DFT results

compound; system; method; remark; result
hydroxyl-covered MgO(111) bearing 13.1 bridge-bonded OH per nm²; "surface Mg atom (bonded to 5 O, and to O of the adsorbate; 1.1 Å below the adsorbate-free surface's top heavy atom; one of 3 alike) beside the adsorbed product of the step OH* + CF3COOH → O2CCF3* + H2O, coverage 1.09 per nm²"; r²SCAN on r²SCAN+rVV10 geometries; the product may have lower forms; "Bader effective charge of magnesium in the ground state 1.67 e; Bader atomic charge q(Mg) in the core-hole final state, hole charge counted 2.32 e; spread of initial-state Mg 2p3/2 binding-energy shifts over like sites (maximum minus minimum) 0.17 eV"
Al(111) with one Al atom 2.4 Å below the surface replaced by Zn; -; rev-vdW-DF2; this method missed its lab check on pure metals; "substitution energy E_sub (Zn on the Al site, elemental solid reference states) 0.09 eV; E_seg (vs. equivalent site 4.7 Å deep, negative when this site is preferred) -0.02 eV"
polar orthorhombic (Pca21) Hf0.5Zr0.5O2 with Ce on 9.38% of the cation sites; stress-free, one quasi-random Zr15Hf14Ce3O64 cell; HSE06; not checked against measurements; "a-axis length 5.285 Å; b-axis lattice parameter 5.084 Å; cell parameter c 5.114 Å"
amorphous indium gallium zinc oxide with an atomic ratio of In:Ga:Zn = 3:1:1; In atom (bonded to 6 O at 2.08 to 2.35 Å), defect-free, quenched sample 4; HSE06 on r²SCAN geometries; "such values missed their lab check, which had only other elements; a learned potential made the glass; the sign means little, as η is near 1"; ¹¹⁵In quadrupolar coupling constant C_Q 195 MHz